First-principles data

With r2SCAN on r2SCAN+rVV10 geometries, we obtain for a surface Al atom (bonded to 3 O, and to 2 O of the adsorbate; 0.5 Å below the adsorbate-free surface's top heavy atom) beside reacted acetylacetone (enol) (split into C5H7O2 (on Al) and H (on O)) on bare amorphous Al2O3 (coverage 0.90 per nm²) (remark: one small patch, and a learned potential made the glass; other products may be lower) a net Bader charge of the aluminum atom in the ground state of 2.51 e and an Al Bader charge (core-hole state, incl. hole charge) of 2.99 e.
Calculations on a surface Al atom (bonded to 3 N, and to F of the adsorbate; level with the adsorbate-free surface's top heavy atom; one of 4 alike) beside reacted MoF6 (split into F4Mo (on Al and N) and 2 × F (on Al)) on bare AlN(10-10) (coverage 1.08 per nm²) with r2SCAN on r2SCAN+rVV10 geometries (remark: other products may be lower) yield a net Bader charge of the aluminum atom in the ground state of 2.42 e, an Al Bader charge (core-hole state, incl. hole charge) of 2.75 e and a spread of the Al 2p3/2 initial-state shifts across like atoms (highest minus lowest) of 1.01 eV.
Calculations on the Al_Ga–Mg_Ga pair in hexagonal gallium(III) nitride (charge -1, atom: Al with 4 N at 1.85 to 1.91 Å, part of the defect) with r²SCAN yield a net Bader charge on Al in the ground state of 2.41 e.
With r²SCAN, we obtain for TaAl3 (tantalum trialuminide) (I4/mmm, No. 139) (TiAl3 prototype, Pearson symbol tI8) a Bader charge of Al on the site with 8 Al and 4 Ta neighbors of 0.44 e.
With r2SCAN on r2SCAN+rVV10 geometries, we obtain for a surface Al atom (bonded to 6 Ni and 2 Al, and to Cl of the adsorbate; 0.1 Å above the adsorbate-free surface's top heavy atom; one of 4 alike) beside intact adsorbed NbCl5 on clean (110) surface of NiAl (1.08 nm⁻² coverage) a net Bader charge of the aluminum atom in the ground state of 1.78 e and an Al Bader charge (core-hole state, incl. hole charge) of 0.33 e.
With r2SCAN on r2SCAN+rVV10 geometries, we obtain for an Al atom (bonded to 3 C, and to N of the surface) of intact adsorbed AlEt3 on beta-Si3N4 (0001) (clean surface) (0.67 nm⁻² coverage) (remark: the surface is metastable, as it has a lower form; at best metastable, as a reacted form is lower) a net Bader charge of the aluminum atom in the ground state of 2.31 e, an Al Bader charge (core-hole state, incl. hole charge) of 2.37 e and a change in adsorbate Bader electron population from the ground state to the core-hole state (overestimates electron transfer) of 0.29.
With r2SCAN on r2SCAN+rVV10 geometries, we obtain for an Al atom (in CH4AlO; bonded to O and C, and to 2 O of the surface) of the adsorbed product of the step O-AlMe2* + H2O → O-AlMe(OH)* + CH4 (earlier: AlMe3 monomer binds at O-H and loses Me as CH4) on hexagonal La2O3(0001) hydroxylated to 10.0 OH groups/nm² (0.83 nm⁻² coverage) (remark: one of several forms of this termination; the surface is metastable, as it has a lower form; the product may have lower forms) a net Bader charge of the aluminum atom in the ground state of 2.41 e.
With r²SCAN, we obtain for the Al_Ge–Si_Ge pair in tetragonal germanium oxide (charge -1, atom: Al with 6 O at 1.89 to 1.91 Å, part of the defect) a net Bader charge on Al in the ground state of 2.54 e.
With r²SCAN, we obtain for the Al_Hf–Y_Hf pair in monoclinic hafnium dioxide (charge -2, atom: Al with 6 O at 1.86 to 2.12 Å, part of the defect) a net Bader charge on Al in the ground state of 2.52 e.
Calculations on a surface Al atom (bonded to 9 Al, and to F of the adsorbate; 0.3 Å above the adsorbate-free surface's top heavy atom; one of 3 alike) beside intact adsorbed MoF6 on bare Al(111) (coverage 0.91 per nm²) with r2SCAN on r2SCAN+rVV10 geometries (remark: at best metastable, as a reacted form is lower) yield a net Bader charge of the aluminum atom in the ground state of 0.69 e, an Al Bader charge (core-hole state, incl. hole charge) of -0.53 e and a spread of the Al 2p3/2 initial-state shifts across like atoms (highest minus lowest) of 0.05 eV.
Calculations on an Al atom (in AlCl2; bonded to 2 Cl, and to 2 O of the surface) of reacted AlCl3 (split into AlCl2 (on O) and CH3Cl (with CH3 from the slab, with no bond to the surface)) on α-cristobalite-type SiO2(101) with a surface OCH3 concentration of 4.9 × 10¹⁸ m⁻² (0.61 nm⁻² coverage) with r2SCAN on r2SCAN+rVV10 geometries (remark: other products may be lower) yield a net Bader charge of the aluminum atom in the ground state of 2.45 e, an Al Bader charge (core-hole state, incl. hole charge) of 2.77 e and a change in adsorbate Bader electron population from the ground state to the core-hole state (overestimates electron transfer) of 0.27.
With r2SCAN on r2SCAN+rVV10 geometries, we obtain for an Al atom (bonded to 3 C, and to N of the surface) of intact adsorbed AlEt3 on TiN(111) with NH adsorbed at 100% of the lattice positions that the next N atoms would occupy (1.08 nm⁻² coverage) (remark: an idealized termination) a net Bader charge of the aluminum atom in the ground state of 2.29 e.
Calculations on an Al atom (bonded to 3 C, and to O of the surface) of intact adsorbed AlEt3 on clean monoclinic ZrO2(-111) slab (0.75 nm⁻² coverage) with r2SCAN on r2SCAN+rVV10 geometries yield a net Bader charge of the aluminum atom in the ground state of 2.33 e, an Al Bader charge (core-hole state, incl. hole charge) of 2.43 e and a change in adsorbate Bader electron population from the ground state to the core-hole state (overestimates electron transfer) of 0.21.
With r2SCAN on r2SCAN+rVV10 geometries, we obtain for an Al atom (in C4H10Al; bonded to 2 C, and to Cl of the surface) of reacted AlEt3 (split into C4H10AlCl (with Cl from the slab, with no bond to the surface) and C2H5 (on Si)) on Si0.5Ge0.5(100)(2×1) surface with one chlorine atom bonded to each end of every dimer (0.82 nm⁻² coverage) (remark: one random arrangement of the alloy; other products may be lower) a net Bader charge of the aluminum atom in the ground state of 2.26 e, an Al Bader charge (core-hole state, incl. hole charge) of 2.26 e and a change in adsorbate Bader electron population from the ground state to the core-hole state (overestimates electron transfer) of 0.39.
With r²SCAN, we obtain for aluminum diffusion by exchange with a vacancy in NbB2 (niobium diboride) (P6/mmm, No. 191) (on the Nb sublattice, in a pair with one Nb vacancy) a Bader charge on Al in the most stable configuration of 2.43 e, a μ(Al) in the lowest-energy state of 0 μ_B, a ΔV_rel (ground state) of -6.9 Å³, a minimum Al-B distance in the ground state of 2.41 Å and a minimum Al-Nb distance in the ground state of 3.09 Å.
With r²SCAN, we obtain for Al_Zr in ZrSi2 (zirconium disilicide) (Cmcm, No. 63) a Bader charge on Al of 1.78 e, an atomic magnetic moment of aluminum of 0 μ_B, a relaxation volume of -1.2 Å³ and a shortest aluminum-silicon distance of 2.62 Å.
Calculations on an added Al atom (bonded to 4 O at 1.72 to 1.83 Å; 3.0 Å into the amorphous SiO2 from the electrode's outer plane) at Al on Si's site (3.0 Å into the amorphous SiO2 from the electrode's outer plane) in a stack of amorphous SiO2 layer between (110)-oriented tungsten electrodes with an additional 1.8 oxygen atoms per square nanometre with r²SCAN (remark: one small model of the interface; the stack has a lower, rebuilt form; includes a wider rearrangement of the stack) yield a ground-state net Bader charge on the aluminum atom of 2.59 e and a core-hole-induced increase in on-site electron occupation for bands within about 1 eV of E_F of 0.04.